Calculated properties

We ran r2SCAN on Ba2H3NO6 [P-62m] (on the lattice of Sr2H3NO6) and found that its mean NN distance is 1.336 angstrom and its avg. NN distance at the Ba site (15 neighbors) is 2.805 angstrom.
We ran PBE on IrNiGe2 [Pmn21, no. 31] (+1% equibiaxial strain in (001), other strain components zero) and found that its mean NN distance is 2.440 angstrom, its minimum first-shell coordination distance d_min of Ir is 2.444 angstrom and its longest Ir–neighbour distance in the first coordination sphere is 3.066 angstrom.
When Sn2HfSiO8 [R3m] (on the lattice of Sn2GeSiO8) is calculated with r2SCAN, the mean NN distance is 1.740 angstrom and the avg. NN distance at the Hf site (4 neighbors) is 1.858 angstrom.
We ran rVV10 on CuH4CoO4 [P-1, no. 2] (under uniaxial strain of +1.6% in the [100] direction, other dimensions fixed) and found that its mean NN distance is 1.188 angstrom, its minimum first-shell coordination distance d_min of Cu is 1.999 angstrom and its longest Cu–neighbour distance in the first coordination sphere is 2.029 angstrom.
When YSc2AlN4 [Pm] (on the lattice of YGa2AlN4) is calculated with PBEsol, the mean NN distance is 1.949 angstrom and the avg. NN distance at the Sc site (4 neighbors) is 2.025 angstrom.
We ran r2SCAN on InAl2AsBi2 [Cm] (on the lattice of InAl2AsSb2) and found that its mean NN distance is 2.556 angstrom and its avg. NN distance at the Bi site (4 neighbors) is 2.742 angstrom.
When a two-dimensional structure of ordered PtS0.5Se1.5 is calculated with r2SCAN, the mean NN distance is 2.456 angstrom, the geometric thickness (center to center of the outermost atoms) is 2.695 angstrom, the unit-cell parameter a is 6.339 angstrom, the unit-cell edge length b is 7.320 angstrom and the avg. NN distance at the Pt site (6 neighbors) is 2.482 angstrom.
When AgInSeTe [I212121, no. 24] (-2.4% equibiaxial strain in (001), other strain components zero) is calculated with PBE, the mean NN distance is 2.668 angstrom, the minimum first-shell coordination distance d_min of Te is 2.756 angstrom and the longest Te–neighbour distance in the first coordination sphere is 2.792 angstrom.
When ordered Sn0.5Si0.5O2 [C2, no. 5] (+3% equibiaxial strain in (010), other strain components zero) is calculated with LDA, the mean NN distance is 1.691 angstrom, the minimum first-shell coordination distance d_min of Sn is 1.905 angstrom and the longest Sn–neighbour distance in the first coordination sphere is 1.931 angstrom.
We ran PBE on TiVCo2 [Pmm2, no. 25] (+2.4% equibiaxial strain in (001), other strain components zero) and found that its mean NN distance is 2.514 angstrom, its minimum first-shell coordination distance d_min of Ti is 2.515 angstrom and its longest Ti–neighbour distance in the first coordination sphere is 3.211 angstrom.
We ran PBE+D3(BJ) on In2S2Se [P-3m1, no. 164] (in the Sc2S2Se lattice) and found that its mean NN distance is 2.499 angstrom and its avg. NN distance at the In site (4 neighbors) is 2.525 angstrom.
When VC [Fm-3m] (on the lattice of TiC) is calculated with PBE, the mean NN distance is 2.168 angstrom and the avg. NN distance at the V site (6 neighbors) is 2.168 angstrom.
When Hg3Bi2 [Pn-3m, no. 224] (in the Sn3Bi2 lattice) is calculated with PBEsol, the mean NN distance is 3.119 angstrom and the avg. NN distance at the Hg site (4 neighbors) is 3.119 angstrom.
We ran PBEsol on LiAlSn2O6 [R3, no. 146] (+2.4% equibiaxial strain in (0001), other strain components zero) and found that its mean NN distance is 2.000 angstrom, its minimum first-shell coordination distance d_min of Li is 2.091 angstrom and its longest Li–neighbour distance in the first coordination sphere is 2.091 angstrom.
When yttrium niobate (YNbO4) [P21/c, no. 14] (under uniaxial strain of +2.4% in the [001] direction, other dimensions fixed) is calculated with PBE, the mean NN distance is 2.030 angstrom, the minimum first-shell coordination distance d_min of Nb is 1.951 angstrom and the longest Nb–neighbour distance in the first coordination sphere is 2.091 angstrom.
When MnBiTe3 [C2/m, no. 12] (+3% shear deformation between [001] and [010]) is calculated with rev-vdW-DF2, the mean NN distance is 2.757 angstrom, the minimum first-shell coordination distance d_min of Bi is 3.065 angstrom and the longest Bi–neighbour distance in the first coordination sphere is 3.105 angstrom.